Simulation summary

Formula	Space group	Theory	Result
TiHfN	P3m1	r²SCAN	E_f -1.36 eV atom⁻¹
GaCd2CuS4	Cm	HSE06	magnetic moment 0.00 μ_B/atom